PET-OMat-S (machine-learned potential) gives Pt substituting for Pb in PbO2 (Pnma) (1 in 8) an energy of substitution of 0.83 eV.

GGA-PBEsol gives Ga_Zn in monoclinic Bi4Ca2MgZn (C2) (1 in 4) an energy of substitution of 0.36 eV.

MACE-MPA-0 (machine-learned potential) gives Ge_Ti (14-fold site) in ω-titanium (1 in 36) an energy of substitution of -1.11 eV.

HSE gives Mo_Al (next to 8 Al and 4 Ti) in HfGa2-type Al2Ti (1 in 16) (remark: doubtful: it includes the strain energy of another functional's geometry) an energy of substitution of 0.65 eV.

HSE gives C_N (next to 1 Ga, 2 Ge and 1 Zn) in tetragonal Ga2Ge3N8Zn3 (P-4) (1 in 16) (remark: doubtful: it includes the strain energy of another functional's geometry) an energy of substitution of 3.05 eV.

MACE-MPA-0 (machine-learned potential) gives Ag substituting for Sr in SrAl4O7 (C2/c) (1 in 4) an energy of substitution of 6.53 eV.

r²SCAN predicts that Si_As (site 3 of 8) in rhombohedral ordered In0.625Al0.375As (R3m) (1 in 24) has an energy of substitution of 2.09 eV.

PET-OMat-S (machine-learned potential) gives Al_Si in orthorhombic GeHfN4Si (I212121) (1 in 4) an energy of substitution of 0.91 eV.